Simulation summary

r2SCAN+rVV10 gives the cubic YIr2 (100)/tetragonal Sr3Ti2O7 (001) interface a minimum distance across the interface d_min of 1.98 Å and an interface dipole potential of 2.33 eV.
r2SCAN+rVV10 predicts that the tetragonal Zr2Ni (110)/monoclinic ZnSiO3 (100) interface has a minimum distance across the interface d_min of 2.31 Å and an interface dipole potential of 1.18 eV.
r2SCAN+rVV10 gives Fm-3m Au(111) on R-3m KLaO2(10-14), fit 2 a minimum distance across the interface d_min of 2.22 Å and an interface dipole potential of 2.32 eV.
r2SCAN+rVV10 predicts that the tetragonal TiAl (101)/trigonal GaPO4 (10-10) interface, coincidence cell 3 has a minimum distance across the interface d_min of 1.88 Å and an interface dipole potential of 0.377 eV.
r2SCAN+rVV10 predicts that the tetragonal Hf2Si (101)/orthorhombic Sb2Se3 (101) interface has a minimum distance across the interface d_min of 2.43 Å and an interface dipole potential of -1.91 eV.
r²SCAN predicts that LiSr2Ni16 (R3m) has a W_ad on α-Al2O3(0001) (r2SCAN) of 1.45 J/m² and a r2SCAN ratio of work of adhesion on sapphire(0001) to work of cohesion of 0.48.
r2SCAN+rVV10 predicts that the cubic YPt3 (111)/hexagonal MoSe2 (0001) interface has a minimum distance across the interface d_min of 2.60 Å and an interface dipole potential of -0.114 eV.
r2SCAN+rVV10 with HSE06 band edges predicts that a Sb (0001) coating on brookite-type TiO2 (110) has a Schottky barrier to the conduction band of 0.562 eV.
r2SCAN+rVV10 predicts that the hexagonal C (0001)/hexagonal Ti2AlC (0001) interface has a work of separation of 2.24 J/m², a minimum distance across the interface d_min of 2.20 Å and a contact potential across the interface of -0.632 eV.
r2SCAN+rVV10 gives the hexagonal VP (10-10)/monoclinic Y2Si2O7 (110) interface (remark: this method failed a lab check: work of separation) a work of separation of 0.671 J/m².
r2SCAN+rVV10 with HSE06 band edges gives fcc Ag (111) on a monoclinic LaNbO4 (110) substrate, coincidence cell 3 (remark: this method failed a lab check: a barrier's change between two metals on one substrate) a Schottky barrier to the conduction band of 2.47 eV and a Schottky barrier to the valence band of 2.79 eV.
r²SCAN gives SnGe7 (P-43m) a volume of 24.3 A^3/atom.
r²SCAN predicts that rock-salt MgSe(100) surface (#225) has a VBM depth below vacuum of 5.52 eV.
r2SCAN+rVV10 with HSE06 band edges gives cubic Ho2O3 (100)/monoclinic Zn3Mo2O9 (001) (remark: 4f levels left out) a valence-band offset (Ho2O3 minus Zn3Mo2O9) of 0.437 eV and a conduction-band offset (Ho2O3 minus Zn3Mo2O9) of 1.57 eV.
r2SCAN+rVV10 gives the antifluorite Ir2P (111)/fcc Au (111) interface a work of separation of 2.58 J/m², a minimum distance across the interface d_min of 2.63 Å and a contact potential across the interface of -0.268 eV.
r2SCAN+rVV10 gives the body-centered tetragonal In (101)/hexagonal Ti (0001) interface a work of separation of 2.71 J/m², a minimum distance across the interface d_min of 2.69 Å and a contact potential across the interface of -0.674 eV.